First-principles data

clean (110) surface of tungsten, intact adsorbed SiH3(NiPr2), areal coverage of 0.88 per square nanometer
functional: r2SCAN on r2SCAN+rVV10 geometries
remark: partly dissociated, with a bond stretched by over 18%; at best metastable, as a reacted form is lower
work function with the adsorbate: 4.09 eV

clean (0001) surface of cobalt, intact adsorbed CoCp2, areal coverage of 1.19 per square nanometer
functional: r2SCAN on r2SCAN+rVV10 geometries
remark: partly dissociated, with a bond stretched by over 18%; at best metastable, as a reacted form is lower
work function with the adsorbate: 3.62 eV

clean (111) surface of aluminum, adsorbed product of the step Co(C5H5)(CO)* → Co(C5H5)* + CO* (earlier: CoCp(CO)2 dissociates at its bond to CO), areal coverage of 0.91 per square nanometer
functional: r2SCAN on r2SCAN+rVV10 geometries
remark: the product may have lower forms
work function with the adsorbate: 4.15 eV